Computed values

Within r2SCAN+U, hexagonal CaNi$_3$O$_6$ [P6$_3$22] is found to have a max. atomic moment of 1.67 Bohr magnetons, a μ$_{0M}$ of 0.00 T and a magnetic energy difference ΔE = E$_{other}$ − E$_{FM}$ (lowest-energy other order) of -4 meV per magnetic atom.
Within DFT-r2SCAN, monoclinic SrRh$_3$O$_6$ [P2$_1$/m] (remark: the magnetic order is undecided) is found to have a max. atomic moment of 0.18 Bohr magnetons, a μ$_{0M}$ of 0.00 T, a magnitude of the spin polarisation P at the Fermi energy of 0.00 % and a magnetic energy difference ΔE = E$_{other}$ − E$_{FM}$ (lowest-energy other order) of 0.0 meV per magnetic atom.
rhombohedral LiZnFeMo$_3$O$_8$ [R3m] was studied in DFT-r2SCAN, where its max. atomic moment equals 3.31 Bohr magnetons, its μ$_{0M}$ equals 0.00 T and its magnetic energy difference ΔE = E$_{other}$ − E$_{FM}$ (lowest-energy other order) equals -5 meV per magnetic atom.
Zn2CrO4 [P4122] was studied in DFT-r2SCAN, where its max. atomic moment equals 1.73 Bohr magnetons, its μ$_{0M}$ equals 0.32 T and its magnetic energy difference ΔE = E$_{other}$ − E$_{FM}$ (lowest-energy other order) equals 10 meV per magnetic atom.